DFT results

The reaction HfCp(NMe2)3 → C11H22HfN3* + H* (by C-H scission; HfCp(NMe2)3 = (cyclopentadienyl)tris(dimethylamido)hafnium) at a full inhibitor layer of benzaldehyde (bound by benzaldehyde → C7H5O* + ½ H2; 2.5 per nm²) on Ru(0001) (clean surface) (1.57 nm² slab cell, gas phase at 10 Pa) was studied in transition-state theory on r2SCAN+rVV10 (remark: not checked against measurements; a product has no bond to the surface, and might desorb; with estimated vibrations), where its log10 of the back-reaction rate constant in s⁻¹ at 250 °C equals 8.8.